Compound & Space group & Case & Method & Remark & Result \\
\hline
CaYSeS & R3m & - & MACE-MPA-0 (machine-learned potential) & - & volume per atom 23.5 A^3/atom \\
CaAl2Si2 & P6_3/mmc & Pb replacing Si (Pb_Si), substituted fraction x = 1/12 & SOGGA & - & DOS near EF (about ±0.4 eV) 0.229 states/eV per atom \\
MnS2 & P-3m1 & free-standing 2D crystal, 2 monolayers & HSE & - & ionisation energy 6.02 eV \\
LiBaBi & P63/mmc & neutral Li vacancy, 24-atom cell & TPSSh & doubtful & M_tot per cell 0.250 μ_B; largest on-site spin moment 0.032 μ_B \\
NaYCoWO6 & P21 & neutral Y-on-W antisite, 40-atom cell & HSE & doubtful & computed largest spacing between adjacent energy levels near the Fermi level 2.406 eV \\
Cu2GeTe3 & P1 & neutral Te antisite on the Ge site (Te_Ge) (site 1 of 4), calculated in a cell of 24 atoms & HSE & - & DOS near EF (about ±0.4 eV) 0.165 states/eV per atom \\
RuIrS4 & P2_1/c & - & r²SCAN & - & average bond length from Ir to its 6 closest atoms 2.360 angstrom; average bond length from Ru to its 6 closest atoms 2.346 angstrom \\
(1 0 0) CrRu2 surface & Pnma & 5.1 Å thick & GGA-PBEsol & - & computed electronic band gap 0.00 eV \\
Cs2KRhF6 & Fm-3m & Ba replacing K (Ba_K), substituted fraction x = 1/4 & EV93 & - & M_tot per cell 0.999 μ_B; largest on-site spin moment 0.279 μ_B \\
(1 0 0) CaLa2As2 surface & P4/mbm & 8.0 Å thick & HSE & - & DOS near EF (about ±0.2 eV) 0.434 states/eV per atom \\
AuAsTe & C2/m & - & vdW-DF3-opt1 & - & DOS near EF (about ±0.2 eV) 0.271 states/eV per atom \\
(0 1 0) SrSnS2 surface & Pmn2_1 & 11.8 Å thick & HSE12 & - & computed lowest direct bandgap 1.128 eV \\